First-principles data

formula, theory, minimum interfacial distance [Å], interface dipole (ID) [eV]
YB₁₂(100) (Fm3̄m)/CaZnF₄(001) (I4₁/a) stack, r2SCAN+rVV10, 1.54, 0.45